First-principles data

formula; symmetry; system; theory; remark; result
CaMo₂O₄; #141; -; LAK; -; calculated min. direct gap 1.527 eV
HgCrF₆; #148; -; HSE06; -; net spin moment 0.25 μB per atom
Mo₂Si₃C₅; #160; uniaxial strain ∥ [0001]: -1.5%; SevenNet-l3i5 (machine-learned potential); -; "strain energy per atom 2.848 meV/atom; uniaxial stress (tension positive) -5.369 GPa"
In₂GeBi₂; #12; -; PBEsol; doubtful; E_form 0.09 eV/atom
Cd4S2SeTe; C2/m; -; PET-OMat-S (machine-learned potential); -; "Hill-averaged shear modulus GH 25.64 GPa; isotropic Young's modulus in the Voigt–Reuss–Hill (VRH) scheme 67.03 GPa; Voigt-Reuss-Hill Poisson ratio ν_VRH 0.307; polycrystalline longitudinal elastic wave velocity vl 3.813 km s⁻¹; polycrystalline transverse sound velocity 2.012 km s⁻¹; Debye temperature ΘD from the average sound velocity 233.4 K"
Sc₃As₂S; #164; -; MACE-MPA-0 (machine-learned potential); without LO-TO splitting; highest optical phonon frequency at Γ 261 cm^-1
Cr₂MoIr₆Zn₃; #65; -; HSE06; -; "DOS within ~0.4 eV of EF 0.394 states/eV per atom; frequency of the highest optical mode at Γ in the computed cell 306.3 cm^-1; MoIr₂Zn–CrIr₂Zn mixing energy (P4/mmm endmembers as reference) -2.312 meV/atom"
Sc₃Y₂Al₂N₇; #166; -; PET-OMat-S (machine-learned potential); -; bulk modulus B0 188 GPa
Sr₂ScSbO₆; #148; -; r²SCAN; without LO-TO splitting; highest optical phonon frequency at Γ 786 cm^-1
LuFe₂Si₂; #139; -; r²SCAN; -; DOS within ~0.2 eV of EF 0.848 states/eV per atom
VAu; #129; pressure: 16 GPa; PBEsol; -; net spin moment 0.15 μB per atom
SrAl2C2; P-3m1; -; HSE06; -; calculated E_gap 1.13 eV
MgTeO₄; #82; -; HSE06+BSE; -; "Eb^exc of the direct-exciton ground state 2.938 eV; lowest bright exciton energy 3.000 eV"
ordered Zn₀.₇₅Hg₀.₂₅S; #215; -; LAK; doubtful: it includes the strain energy of another functional's geometry; ZnS–HgS mixing energy (F4̄3m endmembers as reference) 21.58 meV/atom
Ti₃InB; #221; -; LDA; -; E_form -0.45 eV/atom
NbMnPt2; I4/mmm; -; AM05; not the ground state; net spin moment 0.72 μB per atom